At the PET-OMat-S (machine-learned potential) level, Rb2SBr6 in Fm-3m, no. 225 (remark: without LO-TO splitting) shows a maximum zone-center phonon frequency (no LO-TO splitting) of 293 cm-1.
At the r²SCAN level, Ga2NSb in Pmc21, no. 26 (+2.4% uniaxial deformation along [100], cell otherwise fixed) shows a lowest zone-centre optic mode frequency (negative when imaginary) of 48.19 cm-1.
At the HSE06+D3(BJ) level, AlGa3Se4F4 in P3m1, no. 156 (remark: without LO-TO splitting) shows a maximum zone-center phonon frequency (no LO-TO splitting) of 821 cm-1.
At the GGA-PBEsol level, Pb4CGe3 in P-4m2, no. 115 ((001)-plane biaxial strain: +3%, cell clamped out of plane) (remark: without LO-TO splitting) shows a maximum zone-center phonon frequency (no LO-TO splitting) of 340 cm-1.
According to GGA-PBEsol, Mg4AuCu3 in P4/mmm, no. 123 has a resistivity ρ at 300 K of 5 uOhm cm.
At the HISS+SOC level, Ti2Pt in I4/mmm, no. 139 (remark: without LO-TO splitting) shows a maximum zone-center phonon frequency (no LO-TO splitting) of 355 cm-1.
According to HSE, GeZr3O8 in I-42m has a calculated E_gap of 5.7 eV.
According to HSEsol, Cu2ZnSnSeTe3 in Cm, no. 8 (+1% equibiaxial strain in (001)) (remark: doubtful) has a calculated E_gap of 0.5 eV.
At the r²SCAN level, A-Gd2O3 (-3.6% equibiaxial strain in (10-10)) shows a lowest zone-centre optic mode frequency (negative when imaginary) of 110.1 cm-1.
According to GGA-PBEsol, CsRbHOBr in Cm has a density ρ of 3.741 g/cm^3, an average nearest-neighbor distance of 2.104 Å, an a of 13.96 Å, a unit-cell parameter b of 4.412 Å, a lattice parameter c of 4.556 Å and a cell angle beta (conventional cell) of 94.36 degrees.
At the HSE level, Cd3FeCu2O6 in C2/m, no. 12 (remark: doubtful) shows a formation enthalpy of -0.8 eV atom⁻¹.
According to PET-OMAD-S (machine-learned potential), Ge3Se4O2 in P1, no. 1 (+2.4% equibiaxial strain in (010)) has a ΔE vs. the undeformed cell of 5.004 meV per atom and an avg. in-plane stress (+ = tension) of 1.455 GPa.